First-principles data

Ba2HgO2Cl2 [#12] / PBEsol / compression modulus: 40 GPa
PbAt2 [#186] / LDA / compression modulus: 17 GPa
Hg2Cd2Se2TeS [#1] / PBEsol / compression modulus: 50 GPa
Pd7Hg [#225] / GFN1-xTB (tight binding) / compression modulus: 124 GPa